Task: estimate the ωB97M-V//PBE0-D3(BJ) result for the gas-phase reaction Ga(NEtMe)3 → Ga(NHMe)(NEtMe)2 + C2H4 (remark: not checked against measurements).
Answer: activation enthalpy at 298 K (one step) 269.6 kJ/mol, Gibbs energy of activation at 298 K and 1 bar (one step) 269 kJ/mol, Gibbs energy of activation at 500 K and 1 bar (one step) 270 kJ/mol and Gibbs energy of activation at 700 K and 1 bar (one step) 271 kJ/mol

Q: What does CCSD(T)//ωB97X-D3(BJ) give for the bimolecular oxidative-addition reaction between RhCl3(g) and NH3(g) producing RhH(NH2)Cl3(g) (remark: the same calculation in ωB97M-V missed its lab check on activation energies; a ground state's spin is unsure; a large T1 diagnostic; its basis overbinds saddles with such heavy atoms, so the barrier is probably too low)?
A: The activation enthalpy at 298 K (from separated reactants, triplet path) is 55.5 kJ/mol.

Task: estimate the PBE0-D3(BJ)//ωB97X-D3(BJ) result for the bimolecular oxidative-addition reaction between Ru(CH2CHCHCH2)(CO)2(g) and NH3(g) producing RuH(CH2CHCHCH2)(NH2)(CO)2(g) (remark: the same calculation in ωB97M-V missed its lab check on activation energies; part of the path wasn't followed, so the barrier may be higher).
Answer: activation enthalpy at 298 K (from separated reactants, singlet path) 93.9 kJ/mol

Task: estimate the r2SCAN-D4//ωB97X-D3(BJ) result for the vapor-phase conversion of SiCl4 and CH3 into SiCl3 and CH3Cl by an abstraction mechanism (remark: the same calculation in ωB97M-V missed its lab check on activation energies).
Answer: activation enthalpy at 298 K (from separated reactants, doublet path) 111.6 kJ/mol

Task: estimate the ωB97M(2)//PBE0-D3(BJ) result for the gas-phase reaction Ga(NEt2)3 + H2O → Ga(NEt2)2(OH) + HNEt2 (remark: not checked against measurements; the reactants first form a complex; the barrier from the reactants' complex may be much higher).
Answer: activation enthalpy at 298 K (one step, from separated reactants) -24.7 kJ/mol

Task: estimate the ωB97M-V//PBE0-D3(BJ) result for the gas-phase reaction SiH3Ph → SiH2 + C6H6 (remark: not checked against measurements).
Answer: activation enthalpy at 298 K (one step) 279.3 kJ/mol, Gibbs energy of activation at 298 K and 1 bar (one step) 278 kJ/mol, Gibbs energy of activation at 500 K and 1 bar (one step) 276 kJ/mol and Gibbs energy of activation at 700 K and 1 bar (one step) 273 kJ/mol

Task: estimate the r2SCAN-D4//ωB97X-D3(BJ) result for the gas-phase reaction MoO2Br2 + C6H5OH → MoO(OC6H5)(OH)Br2 (second reactant: a molecular model of a phenolic hydroxyl; surface modeled: an oxidised carbon mask, or a resist) (remark: not checked against measurements).
Answer: activation enthalpy at 298 K (from separated reactants, singlet path) 54.9 kJ/mol

Task: estimate the ωB97M(2)//PBE0-D3(BJ) result for the gas-phase reaction Zr(MeCp)2Me(OMe) + NH3 → Zr(MeCp)2(NH2)(OMe) + CH4 (remark: not checked against measurements; the barrier from the reactants' complex may be much higher).
Answer: activation enthalpy at 298 K (one step, from separated reactants) 91.4 kJ/mol